Calculated properties

The (0 1 0) surface plane of GeSnTe₃ in Ima2, no. 46 (18.9 Å slab) was studied in DFT (LDA) (remark: doubtful), where its workfunction equals 4.60 eV.
A two-dimensional crystal of Nb₂S₄Se₂W in Cm, no. 8 (1L) was studied in HISS+SOC (remark: doubtful), where its workfunction equals 6.30 eV.
The (1 0 1) surface plane of Nb₂RuTa₂ in I4/mmm, no. 139 (9.4 Å slab) was studied in MVS, where its workfunction equals 3.39 eV.
Within DFT-HSE06, the (0 1 0) surface plane of ordered Hf₀.₅Ti₀.₅Ni in P2₁/m, no. 11 (4.0 Å slab) is found to have a workfunction of 4.18 eV.
The (1 0 0) surface plane of In₂LaMgZn in I4̄m2, no. 119 (4.5 Å slab) was studied in DFT-r2SCAN, where its workfunction equals 3.59 eV.
Within DFT-r2SCAN, a thin film exposing the (112̄0) face of CTaTiZn (~9 Å thick, indexed on the ordered crystal's axes, outermost Ti replaced by Zr) is found to have a workfunction of 2.94 eV.
Within HSE12s, the (1 1 0) surface plane of Co₂Pt₃ in I4/mmm, no. 139 (7.6 Å slab) is found to have a workfunction of 4.85 eV.
Within r²SCAN+rVV10, a gold-on-platinum substitution in a sheet of PdPtSTe₃ (1/4 substitution) (remark: doubtful) is found to have a workfunction of 4.49 eV.
Within MS-B86bl, the (0 1 0) surface plane of Ca₂GaSi in Amm2, no. 38 (13.2 Å slab) is found to have a workfunction of 3.25 eV.
Within DFT-PBEsol, the (0001) surface plane of Ga₄Mn₃ in R3̄m, no. 166 (13.0 Å slab) is found to have a workfunction of 4.55 eV.
Within DFT-r2SCAN, the (0 1 0) surface plane of Ge₂Hf₂Pt in C2/m, no. 12 (8.1 Å slab) is found to have a workfunction of 4.53 eV.
Within HSE03, the (112̄0) surface plane of AgPdZr in P6₃/mmc, no. 194 (4.7 Å slab) (remark: doubtful) is found to have a workfunction of 4.18 eV.
The (1 0 0) surface plane of Al₂OY₄ in I4/mmm, no. 139 (4.5 Å slab) was studied in DFT-PBEsol, where its workfunction equals 2.86 eV.
The (1 1 1) surface plane of FeGa₆Y₂ in Fm3̄m, no. 225 (9.9 Å slab) was studied in DFT-PBEsol, where its workfunction equals 4.27 eV.
The (101) surface of Y5Au4Al in P4/mmm (13.9 Å film) was studied in DFT-HSE06, where its workfunction equals 3.50 eV.
The (0 0 1) surface plane of AlCaGa₂InIr in Pmma, no. 51 (14.2 Å slab) was studied in DFT-PBEsol, where its workfunction equals 3.22 eV.